Calculated properties

Task: estimate the HSE06 result for CdS (#156).
Answer: m_e* 0.17 mₑ
Experiment gives CdS (wurtzite, zincblende) an electron mass of 0.21 m_e (300 K).

Q: What does optB86b-vdW give for C20H13Br2P (#2)?
A: The m_e* is 2.41 mₑ.

Task: estimate the HSE06+D3(BJ) result for C16H8Se3 (#19).
Answer: m_e* 2.99 mₑ

Task: estimate the PBEsol result for Cs3RbOI2 (#71).
Answer: m_e* 0.34 mₑ

Task: estimate the HSE06+D3(BJ) result for C17H22B10 (P-1) (remark: doubtful).
Answer: m_e* 5.23 mₑ

Q: What does r2SCAN+rVV10 give for BaGe3O4 (#190) (on the lattice of BaSn3O4)?
A: The m_e* is 0.42 mₑ.

Q: What does PBEsol give for BeCd3Zn6S10 (#6)?
A: The m_e* is 0.17 mₑ.

Q: What does r2SCAN+rVV10 give for InGaAl3Sb5 (#8) (+1.6% biaxial strain in the (001) plane, other dimensions held)?
A: The m_e* is 0.06 mₑ.

Q: What does SG4 give for MgPb4SSe4 (I4/m) (+1% biaxial strain in the (001) plane, other dimensions held)?
A: The m_e* is 0.19 mₑ.

Q: What does PBEsol give for MgLa2SiO6 (#148)?
A: The m_e* is 0.95 mₑ.

Q: What does TASK give for KHF2 (P63/mmc) (on the lattice of TlHF2)?
A: The m_e* is 0.73 mₑ.

Q: What does PBEsol give for NiWO4 (#13) (-2% biaxial strain in the (010) plane) (remark: doubtful: the gap is so narrow that the bands may be inverted)?
A: The m_e* is 0.86 mₑ.